DFT results

With r2SCAN+D4, we obtain for BiThO3(IO3) in Pca21, #29 a formation energy of -1.97 eV per atom.
With r2SCAN, we obtain for tetragonal Tl2Ba2CuO6 a lead of parallel spins over the best other order of -37 meV per magnetic atom.
Calculations on α-Tl2TeO3 with HSE06 yield a calculated least direct gap of 2.48 eV.
With r2SCAN+rVV10, we obtain for MgGaCl3 in R3c, #161 (remark: without LO-TO splitting) a highest zone-center phonon frequency of 295 cm⁻¹.
With HSE06+D3, we obtain for CuGe2P3 in Imm2, #44 a net magnetic moment of 0.00 μB per atom.
With r2SCAN+rVV10, we obtain for NaTlBa2Te4 in I-42m, #121 a lowest optical vibration of 49 cm⁻¹ and a highest vibration at Γ, with the longitudinal shift of 161 cm⁻¹.
With a sum over the Fermi surface (r2SCAN on LDA's structure, without spin-orbit coupling), we obtain for K2Au3Tl in Pmma, #51 a resistivity times mean free path, along the worst axis of 97.2 10⁻¹⁶ Ω m² and a spin polarisation of the current, negative for the minority spin of 0.0 %.
With r2SCAN, we obtain for Na3BO3 in Pnnm, #58 a net magnetic moment of 0.00 μB per atom.